Calculated properties

| Crystal | Symmetry | System | Method | Result | expt. |
|---|---|---|---|---|---|
| Zr<sub>3</sub>CN | - | (0001)-cut slab, ~10 Å thick, outermost C replaced by B | PBE | average DOS within approximately ±0.2 eV of the Fermi level 0.755 states/eV per atom | - |
| InGa<sub>2</sub>AlO<sub>6</sub> | R3 | - | AM05 | computed largest eigenvalue gap in the neighborhood of the Fermi level 2.712 eV; computed HOMO-LUMO energy gap ΔE<sub>HL</sub> 2.712 eV | - |
| Pt2GeSi | Pmn21 | (100) surface, 7.2 Å film | PET-OMat-S (machine-learned potential) | surface energy per unit area 1.18 J/m2 | - |
| Al<sub>2</sub>Ir | P4/mmm | nickel on the iridium site, 1-in-8 replacement | SevenNet-l3i5 (machine-learned potential) | substitutional energy 0.64 eV | - |
| hcp Y | P63/mmc | neutral Y interstitial, 36-atom cell, from the pure elements | MEAM (force field) | formation energy E<sub>f</sub> 3.47 eV | - |
| Al<sub>2</sub>O<sub>3</sub> | R3m | (11-20) face, 4.5 Å thin film | HSE06 | computed energy gap 4.56 eV | bulk Al2O3 (phase not stated): band gap 8.86 eV (perpendicular) |
| GeSSe | P3m1 | - | LDA | shear modulus (VRH average) 18.92 GPa; Hill-averaged Young's modulus 49.27 GPa; elastic constant C<sub>11</sub> 116.4 GPa; elastic constant C<sub>12</sub> 51.29 GPa; elastic constant C<sub>13</sub> 23.85 GPa; elastic constant C<sub>33</sub> 32.65 GPa | - |
| ordered Sr<sub>0.6</sub>Ca<sub>0.4</sub>O | C2/m | (010) face, 5.2 Å thin film | PBE | ionisation energy 2.26 eV | - |
| In<sub>2</sub>S<sub>3</sub> | R-3c | (0001) face, 8.8 Å thin film | PBEsol | ionisation energy 6.83 eV | - |
| TaNbN | P3m1 | - | r²SCAN+SOC | average DOS within approximately ±0.2 eV of the Fermi level 0.373 states/eV per atom; mean Fermi speed 6.431 10⁵ m/s | - |
| 9R Li | R-3m | - | PBEsol | average DOS within approximately ±0.4 eV of the Fermi level 0.471 states/eV per atom | - |
| WGeSi | I4mm | neutral tungsten vacancy, 27-atom simulation cell, -1% equibiaxial strain parallel to (001) | r²SCAN | average DOS within approximately ±0.4 eV of the Fermi level 0.183 states/eV per atom | - |